DFT results

compound & symmetry & theory & remark & conduction-band effective mass [mₑ] \\
\hline
Nd2PbSi2S8 & Cc & r2SCAN, without spin-orbit coupling, over all directions & - & 0.89 \\
MgGa2SiN4 & I-42m & r2SCAN meta-GGA & - & 0.29 \\
cubic In$_4$SnS$_4$ & Pa$\bar{3}$, #205 & r2SCAN, without spin-orbit coupling, over all directions & - & 0.19 \\
pyrochlore Hg$_2$Nb$_2$O$_7$ & - & HSE06 with spin-orbit coupling where it matters, over all directions & - & 0.30 \\
cubic Mg$_3$ZnO$_4$ & Pm$\bar{3}$m, #221 & HSE06 with spin-orbit coupling where it matters, over all directions & - & 0.31 \\
PrPaO4 & I41/amd & HSE06 with spin-orbit coupling where it matters, over all directions & without spin-orbit coupling & 2.16 \\
Bi2GeTe4 & R-3m & r2SCAN, over all directions & - & 0.17 \\
chalcopyrite CuGaSe$_2$ & - & r2SCAN+rVV10 & - & 0.09 \\
calcite-type InBO$_3$ & - & HSE06 with spin-orbit coupling where it matters, over all directions & - & 0.46 \\
Ag2Al2SeS3 & C2 & r2SCAN+rVV10, without spin-orbit coupling, over all directions & - & 0.23 \\
BaLa2O4 & Fd-3m & r2SCAN+rVV10 & - & 0.54 \\
Sr2Ta2O7 & Cmcm & HSE06 with spin-orbit coupling where it matters, over all directions & - & 0.96 \\
orthorhombic NaLi$_2$AsO$_4$ & Pmn2$_1$, #31 & r2SCAN+rVV10, without spin-orbit coupling, over all directions & - & 0.53 \\
orthorhombic Sr$_2$PbO$_4$ & Pbam, #55 & r2SCAN+rVV10 & - & 0.40 \\
Y3GaO6 & Cmc21 & HSE06 with spin-orbit coupling where it matters, over all directions & - & 0.48 \\
tetragonal Ca$_3$Al$_2$O$_6$ & I4/mmm, #139 & r2SCAN+rVV10 & - & 0.92 \\